Calculated properties

DFT-PBEsol run on AgIrNi4 in P3m1 finished: formation enthalpy = 0.20 eV atom⁻¹